Q: What does r2SCAN with spin-orbit coupling give for BiGaO₃ [R3c]?
A: The r²SCAN spin-splitting energy ΔE at the VBM is 23 meV, the CBM spin splitting (r2SCAN) is 90 meV, the r2SCAN Rashba coefficient αR at the CBM is 0.63 eV Å, the single-axis share of the spin texture at the conduction band minimum in r²SCAN is 70 % and the overall proportion of CBM spin polarization along one axis from r2SCAN is 67 %.

Q: What does r2SCAN with spin-orbit coupling give for lithium arsenide [Fm-3m]?
A: The r²SCAN spin-splitting energy ΔE at the VBM is 0.000 meV, the αR (VBM, r2SCAN) is 0.00 eV Å, the CBM spin splitting (r2SCAN) is 0.000 meV, the r2SCAN Rashba coefficient αR at the CBM is 0.00 eV Å and the r2SCAN VBM valley splitting is 0.000 meV.

Task: estimate the r2SCAN with spin-orbit coupling result for LiSrN [P4₂/mmc].
Answer: r²SCAN spin-splitting energy ΔE at the VBM 0.000 meV, αR (VBM, r2SCAN) 0.00 eV Å, CBM spin splitting (r2SCAN) 0.000 meV, r2SCAN Rashba coefficient αR at the CBM 0.00 eV Å and r2SCAN VBM valley splitting 0.000 meV

Task: estimate the r2SCAN with spin-orbit coupling result for RhGe₃P₃ [Cm].
Answer: r²SCAN spin-splitting energy ΔE at the VBM 10 meV, CBM spin splitting (r2SCAN) 2 meV, r2SCAN Rashba coefficient αR at the CBM 0.12 eV Å, single-axis share of the spin texture at the conduction band minimum in r²SCAN 96 % and overall proportion of CBM spin polarization along one axis from r2SCAN 68 %